[MACE-MPA-0 (machine-learned potential)] TiAuCuIn (F4̄3m), (110) surface plane, 4.5 Å thick film: surface energy = 0.79 J m-2
[MEAM (force field)] Fe₃Al₂ (Fdd2): lowest zone-center optical phonon frequency (negative if imaginary) = -142.7 1/cm
[r2SCAN] YSc2ZrSb2 (I4mm), (100) surface, 6.2 Å film: workfunction = 3.35 eV
[BLYP] Sn₃Ge₃Se₄Te₂ (Cm), Bi incorporated on the Te sublattice (BiTe) (next to 4 Ge and 2 Sn), 1-in-6 replacement (remark: doubtful: it includes the strain energy of another functional's geometry): substitutional energy = 1.30 eV
[HSE06] CsTlZn₂Sb₂ (P3̄m1), (112̄0) surface plane, 11.3 Å thick film: calculated minimum direct energy gap = 0.979 eV
[PET-OMAD-S (machine-learned potential)] TaPt2SSe5 (P3m1), neutral Ta interstitial, 36-atom cell, from the pure elements (remark: doubtful: it includes the strain energy of another functional's geometry): energy of formation = 0.09 eV
[PET-OMat-S (machine-learned potential)] RbKAgP (P21/m), neutral Li interstitial, 32-atom cell, from the pure elements: energy of formation = 0.82 eV
[HSE06] MgPd₈ (I4/mmm): calculated energy band gap = 0.00 eV